formula	symmetry	case	method	remark	result
Dy2AsO2	I4/mmm	-	SevenNet-l3i5 (machine-learned potential)	-	compression modulus 70 GPa
BaCu2BP	I4mm	-	r²SCAN	-	out-of-plane (c-axis) ρλ product 37.63 10⁻¹⁶ Ω m²
orthorhombic RaMg2S3	Immm, #71	-	r²SCAN	-	mean atomic volume 24 Å3/atom
hexagonal MgZnO2	P-6m2, #187	at 3 GPa	DFT-LDA	-	mean atomic volume 11 Å3/atom
cubic Ba2ZrNbO6	Fm-3m, #225	at 2 GPa	LDA (VWN)	-	electronic density of states near the Fermi level (within about 0.2 eV) 0.208 states/eV per atom
monoclinic LaAuSO2	P21, #4	-	MACE-MPA-0 (machine-learned potential)	without LO-TO splitting	highest Γ-point phonon frequency 531 1/cm
monoclinic BaAuAgSnGe	C2, #5	-	GGA-PBEsol	doubtful: the cell and its end members may not have kept one structure	energy of mixing ΔE_mix (reference states: BaAuAgGe2 and BaAuAgSn2, both in space group I-4m2) 6.624 meV per atom
monoclinic Mg3HgS3Se	Cm, #8	-	PET-MAD-S 1.6 (machine-learned potential)	-	minimum optical phonon frequency ω_min at the Γ point (imaginary modes negative) 39.73 1/cm
hexagonal GaBNAs	P-6m2, #187	-	HSE06+D3(BJ)	-	computed electronic band gap 0.4 eV
hexagonal antiperovskite Ba3NSb	-	-	r2SCAN+SOC	-	computed electronic band gap 1.0 eV
tetragonal Sc2RuIn	P4/mmm, #123	-	GGA-PBEsol	doubtful	average electron speed at the Fermi level 5.361 10⁵ m/s
trigonal TaWV2C4	P3m1, #156	-	GGA-PBEsol	-	minimum optical phonon frequency ω_min at the Γ point (imaginary modes negative) 96.69 1/cm
FrCuO2	Cmcm	-	PBEsol+U	-	hole effective mass (harmonic mean over directions) 2.534 m_0; isotropic shear modulus μ (Hill approximation) 11.33 GPa; Hill Young's modulus EH 30.49 GPa; Poisson's ratio (Hill) 0.346; vL (polycrystal) 2.850 km/s; aggregate shear-wave velocity VS 1.383 km/s
TiNiGe	P4/nmm	-	GGA-PBEsol	-	mean atomic volume 14 Å3/atom
AgCuIn2Te4	I-42m	-	r2SCAN+D3(BJ)	doubtful: the gap is so narrow that the bands may be inverted	conduction-band effective mass 0.04 m_0
CsWBr6	R-3m	+4.5% biaxial strain in the (0001) plane	mBEEF	-	electronic density of states near the Fermi level (within about 0.2 eV) 1.580 states/eV per atom; total energy per atom referenced to zero strain 7.068 meV per atom; half-trace of the in-plane stress tensor (compression negative) 0.647 GPa
orthorhombic VPt	Cmmm, #65	-	GGA-PBEsol	-	density 14.69 g/cc; average nearest-neighbor distance ⟨dNN⟩ 2.534 angstrom; a-axis lattice constant 6.225 angstrom; b-axis length 6.620 angstrom; lattice parameter c 2.700 angstrom; mean distance d_avg of the 13 nearest atoms from the Pt site 2.763 angstrom
PbTe	P63/mmc	-	r²SCAN	-	max. Γ phonon freq. (computed cell) 107.8 1/cm
orthorhombic Cr2NiAu3Pd2	Fmmm, #69	-	GGA-PBEsol	-	compression modulus 178 GPa
tetragonal GaAsS4	I-4, #82	-	HSE	-	computed direct band gap 3.308 eV
Na2YSbTe4	P2/m	-	r²SCAN	-	ΔHf -1.1 eV atom⁻¹
tetragonal HfZnAl2	I4/mmm, #139	-	BEEF-vdW	-	ΔHf -0.2 eV atom⁻¹
CsMgAuSe2	Cmme	-	PET-OMat-S (machine-learned potential)	-	compression modulus 17 GPa
AgSb3S6	C2/m	-	r2SCAN+D3(BJ)	doubtful: it includes the strain energy of another functional's geometry	ΔHf -0.3 eV atom⁻¹